Within HISS, Zr6PtCu (space group Pm-3) is found to have a volume of 20.2 Å³/atom.
LaIBr2 (space group Cmc21) was studied in rev-vdW-DF2, where its bulk modulus equals 21 GPa.
Ga5ZnHf2 (space group Cmmm, #65) was studied in DFT-PBEsol, where its lowest optical phonon at the zone centre (negative if imaginary) equals 12.85 cm⁻¹.
Within DFT-HSE06, FeW3 (space group Cmmm, #65) (remark: without LO-TO splitting) is found to have a highest zone-center phonon of 263 cm-1.
BaLaCu2Ge2 (space group P4mm) was studied in BEEF-vdW, where its formation energy equals -0.45 eV/atom.
PdNbTi2 (space group Fm-3m, #225) was studied in DFT-r2SCAN (remark: doubtful: two programs disagree under PBEsol), where its electron-phonon coupling constant λ equals 0.857.
Within PET-MAD-S 1.6+D3(BJ) (machine-learned potential), AsF3 (space group Pna2_1, #33) (under 4.5 GPa pressure) (remark: without LO-TO splitting) is found to have a highest zone-center phonon of 682 cm-1.
Within SevenNet-0 (machine-learned potential), AlCu2BS4 (space group I-4, #82) (+1.6% equibiaxial strain in (001), other strain components zero) is found to have a lowest optical phonon at the zone centre (negative if imaginary) of 81.53 cm⁻¹.